Simulation summary

## RbCdSbBr2Cl4 in C2
rSCAN results
remark: doubtful: it includes the strain energy of another functional's geometry
ΔE_mix vs. P312 RbCdSbCl6 and P312 RbCdSbBr6: -1.425 meV/atom